- LaAlPAs (space group P3m1): DFT-LDA (remark: without LO-TO splitting) maximum zone-center phonon frequency (no LO-TO splitting) 336 1/cm
- B2 RhAl: PBE+SOC (remark: without LO-TO splitting) maximum zone-center phonon frequency (no LO-TO splitting) 276 1/cm
- In2Sc4BN7 (space group Imm2): MACE-MPA-0 (machine-learned potential) (remark: without LO-TO splitting) maximum zone-center phonon frequency (no LO-TO splitting) 622 1/cm
- GaAl2As3 (space group I-4m2), +1% [001] uniaxial strain: PET-MAD-S 1.6 (machine-learned potential) (remark: without LO-TO splitting) maximum zone-center phonon frequency (no LO-TO splitting) 388 1/cm
- MgNi2O3 (space group P-3m1), biaxial ε_∥ = -2%, (0001) plane: PET-OMat-S (machine-learned potential) (remark: without LO-TO splitting) maximum zone-center phonon frequency (no LO-TO splitting) 592 1/cm
- ordered Cd0.5Hg0.5S0.875Se0.125 (space group Pm): Stillinger-Weber (force field) (remark: without LO-TO splitting) maximum zone-center phonon frequency (no LO-TO splitting) 371 1/cm
- Cs2AgPBr6 (space group P4/mmm): SevenNet-l3i5 (machine-learned potential) (remark: without LO-TO splitting) maximum zone-center phonon frequency (no LO-TO splitting) 248 1/cm
- Ga2NP (space group P3m1): PET-MAD-S 1.6 (machine-learned potential) (remark: without LO-TO splitting) maximum zone-center phonon frequency (no LO-TO splitting) 573 1/cm